Calculated properties

formula & space group & case & theory & remark & result \\
\hline
Ta2CS2 & - & sheet & PBEsol & - & density of states N(E) averaged over approximately EF ± 0.4 eV 0.263 states/eV per atom \\
CoPt₅ intermetallic & P4/mmm & - & PBEsol & - & c13 218.8 GPa; c33 353.5 GPa; c44 86.63 GPa; largest single-site spin moment (m_max) 1.974 μ_B; Hill-averaged Poisson ratio 0.358; aggregate compressional wave velocity VP 4.419 km s⁻¹ \\
Hf₅ZrCO₂ & Cm & - & SevenNet-0 (machine-learned potential) & - & isotropic aggregate VS 1.847 km s⁻¹; Debye characteristic temperature from elastic data 247.5 K \\
D03-type V₃Al & - & - & PBEsol & doubtful: the average over energy may be far from the value at the Fermi level itself, and can even change the other way & density of states N(E) averaged over approximately EF ± 0.4 eV 1.151 states/eV per atom \\
Ta₄Ru intermetallic & I4/m & (100)-oriented surface, d_slab = 3.6 Å & mBEEF & - & density of states N(E) averaged over approximately EF ± 0.2 eV 0.970 states/eV per atom \\
zirconium copper aluminum germanide (Zr₃CuAl₃Ge₂) & P6̄2m & neutral Al-on-Ge antisite (Al_Ge), relative to the pure elements, supercell of 27 atoms & SevenNet-0 (machine-learned potential) & - & formation enthalpy 0.47 eV \\
gallium bismuth oxide (GaBiO₄) & Cmmm & (100)-oriented surface, d_slab = 9.9 Å & SCAN & doubtful: it includes the strain energy of another functional's geometry & surface energy per unit area 1.57 J m⁻² \\
Hf₄TaC₃N₂ & Cm & neutral N monovacancy (V_N) (next to 4 Hf and 2 Ta), supercell size: 30 atoms & PBEsol & - & density of states N(E) averaged over approximately EF ± 0.4 eV 0.257 states/eV per atom \\
Au9Ag2Sn & P4/mmm & neutral Ag-on-Au antisite (site 3 of 4), 24-atom cell & r²SCAN+SOC & - & density of states N(E) averaged over approximately EF ± 0.4 eV 0.331 states/eV per atom \\
ThCr2Si2-type NpFe₂Ge₂ & - & - & PBEsol & doubtful & density of states N(E) averaged over approximately EF ± 0.2 eV 2.425 states/eV per atom; near-EF spin polarization 75.17 %; largest single-site spin moment (m_max) 3.354 μ_B \\
Sc₆FeCoAg₄ intermetallic & Amm2 & - & TM & - & density of states N(E) averaged over approximately EF ± 0.4 eV 0.769 states/eV per atom \\
Ta4ZnC2P & P-6m2 & Ga substituting for Zn, 1 in 4 & WC & - & density of states N(E) averaged over approximately EF ± 0.4 eV 0.326 states/eV per atom \\